compound, system, method, remark, result
Ga on Hf's site near the interface of amorphous HfO2 on amorphous InGaZn4O7, "2.1 Å into the amorphous HfO2 from interface 2, at a site bonded to 8 O", HSE06, one site in one model; shallow levels aren't counted, thermodynamically stable charge state with E_F at the valence band maximum of amorphous InGaZn₄O₇ 2 e; q at E_F = E_CBM of amorphous InGaZn₄O₇ -1 e
an O vacancy with added N near the interface of amorphous Al2O3 on amorphous InGaZn4O7, 2.2 Å into the amorphous InGaZn4O7 from interface 1, r2SCAN, one site in one model; shallow levels aren't counted; the defect moves or rebonds away from this site; includes a wider rearrangement of the stack; a more oxidized form may be more stable, thermodynamically stable charge state with E_F at the valence band maximum of amorphous InGaZn₄O₇ 5 e